Na2Li2PaSe4 (C2/m) by r2SCAN meta-GGA -> calculated smallest valence-to-conduction band separation at the same k-point 0.72 eV, calculated band gap including spin-orbit coupling 0.56 eV
Yb4MgPd (F-43m) by r2SCAN meta-GGA -> DOS at the Fermi level (SOC included) 2.75 per eV per atom